ScCp3 adsorbed on α-cristobalite SiO2(101) with 4.9 single silanols per nm² (0.61 intact molecules per nm²) was studied in ωB97M-V//r²SCAN+rVV10 (remark: the same calculation in r2SCAN+rVV10 missed its lab check; partly dissociated, with a bond stretched by over 18%), where its adsorption energy (negative if bound) equals -1.28 eV.
Within HSE06-D3//r²SCAN+rVV10, CO2 on the Si(100)-(2×1):H surface, one H on every dimer atom (0.85 intact molecules per nm²) (remark: not checked against measurements; at best metastable, as a reacted form is lower in r2SCAN+rVV10) is found to have an adsorption energy (negative if bound) of -0.19 eV.
Within HSE06-D3//r²SCAN+rVV10, GaEt3 adsorbed on amorphous Al2O3 with 7.2 OH per nm² (0.90 intact molecules per nm²) (remark: not checked against measurements; one small patch, and a learned potential made the glass; the surface is metastable, as it has a lower form) is found to have an adsorption energy (negative if bound) of -1.49 eV.
Within RPA@PBEsol//r²SCAN+rVV10, RuO4 on Ru(0001) precovered with 0.25 ML O in hcp sites, (2×2) cell (0.99 intact molecules per nm²) (remark: not checked against measurements; partly dissociated, with a bond stretched by over 18%; at best metastable, as a reacted form is lower in r2SCAN+rVV10) is found to have an adsorption energy (negative if bound) of -3.52 eV.
Within r²SCAN+rVV10, thiophene adsorbed on fluorinated monoclinic HfO2(-111), with 18.3 F per nm² (0.76 intact molecules per nm²) (remark: not checked against measurements; the surface is metastable, as it has a lower form; a bond of the surface opens) is found to have an adsorption energy (negative if bound) of -0.63 eV.
Within HSE06-D3//r²SCAN+rVV10, fluorinated m-ZrO2(-111) (18.0 F/nm²) with adsorbed H2O (0.75 intact molecules per nm²) (remark: not checked against measurements; the surface is metastable, as it has a lower form; a bond of the surface opens) is found to have an adsorption energy (negative if bound) of -1.10 eV.
Within RPBE//rev-vdW-DF2, H2O adsorbed on Mo(110) already carrying 10.7 O adatoms per square nanometre (surface cell area 1.12 nm²) (remark: the same calculation in rev-vdW-DF2 missed its lab check on clean surfaces; the layer rearranges into a lower form than its reference) is found to have an adsorption energy (negative if bound) of -0.17 eV and a change in adsorption energy from the clean surface (positive if weaker) of 0.12 eV.
Within optB88-vdW//rev-vdW-DF2, C6H6(ads) on Rh(211) (remark: the same calculation in rev-vdW-DF2 missed its lab check) is found to have an adsorption energy (negative if bound) of -2.40 eV and a formation energy (against CH4(g) and H2(g)) of 3.87 eV.